DFT results

rev-vdW-DF2 predicts that the reaction Mo(CH2CHCH2)Cp(CO)2* → MoCp(CO)2* + CH2CHCH2* on Mo(111) (remark: this method missed its lab check) has an ETS − EIS, with the adsorbed reactant as initial state of 0.31 eV and an apparent activation barrier, referenced to the gas-phase reactant of -3.59 eV. r2SCAN+rVV10 gives wurtzite AlN with Zn on 4.17% of the cation sites and Hf on 4.17% of the cation sites (stress-free, one quasi-random Al44Zn2Hf2N48 cell) (remark: this method missed its lab check) an electronic dielectric constant in the basal plane of 4.39 and an ε∞,∥ of 4.61.